bare Mo(110) versus bare amorphous Al2O3, initial uptake of bis(ethylbenzene)molybdenum with no inhibitor, precursor at 10 Pa; transition-state theory on rev-vdW-DF2//r2SCAN+rVV10 (no better than guessing on published processes) (remark: this method missed its lab check on sticking probabilities; first steps on ideal surfaces, not a film's selectivity; one patch of a glass that a learned potential made; the limits are for a further step that takes 1 s or no time; this approach missed its lab check on selectivity; uptake on Mo(110) may be too high; uptake on bare Al2O3 is rough); lower limit of the log₁₀ uptake-rate ratio, Mo(110) to bare Al₂O₃, at 150 °C 0.0; upper limit of log10 of the uptake rate on Mo(110) over that on bare Al₂O₃ at 150 °C 6.6